NaCl-type GaN with calcium substituting for 18.8% of the cations and charge-balancing vacancies at 6.25% of the nitrogen positions, fully relaxed Ga39Ca9N45 supercell, one special quasi-random structure | r2SCAN+rVV10 | mean net Bader charge of Ga 1.62 e | mean net Bader charge of Ca 1.46 e | mean net Bader charge of N -1.70 e